Q: What does r²SCAN+rVV10 on r²SCAN geometries give for (110) cleavage of RuO₂ (P4₂/mnm) (rutile-type, interlayer spacing 0.70 Å at the cleavage plane, O as the top layer of each surface) (remark: not checked against measurements; alternating moments, which are left out, would lower it)?
A: The unrelaxed work of separation (both surfaces combined) is 3.86 J/m^2 and the maximum traction under rigid separation (estimated at the r2SCAN peak-traction opening) is 33.5 GPa.

Q: What does r²SCAN+rVV10 on r²SCAN geometries give for cleavage on the (111) plane of MgAl2O4 (Fd-3m) (spinel structure, cut between atomic planes 0.58 Å apart, with Mg outermost on one side and Al on the other) (remark: not checked against measurements; may depend on the slab's thickness)?
A: The unrelaxed work of separation (both surfaces combined) is 7.33 J/m^2.

Q: What does RPBE on rescaled r²SCAN geometries give for cleavage on the (001) plane of NbAs (I41md) (NbAs-type structure, cut between atomic planes 1.97 Å apart, with Nb outermost on one side and As on the other) (remark: not checked against measurements)?
A: The unrelaxed work of separation (both surfaces combined) is 3.60 J/m^2 and the maximum traction under rigid separation (estimated at the r2SCAN peak-traction opening) is 25.8 GPa.

Task: estimate the r2SCAN result for (101) cleavage of SiO₂ (P4₁2₁2) (α-cristobalite structure, cut between atomic planes 0.43 Å apart, with O outermost on both sides) (remark: not checked against measurements).
Answer: unrelaxed work of separation (both surfaces combined) 4.69 J/m^2, maximum traction under rigid separation 38.1 GPa, crack opening at the maximum of the traction–separation curve 0.45 Å and ideal work of separation per severed bond (no relaxation) 6.19 eV

Task: estimate the r²SCAN+rVV10 on r²SCAN geometries result for (100) cleavage of CuAl₂ (I4/mcm) (C16 structure, cut through one atomic plane with its atoms split between the two sides, Al-terminated on both sides) (remark: not checked against measurements; this cut was chosen for its relaxed work, and a flat one may break fewer bonds).
Answer: unrelaxed work of separation (both surfaces combined) 3.70 J/m^2 and maximum traction under rigid separation (estimated at the r2SCAN peak-traction opening) 20.0 GPa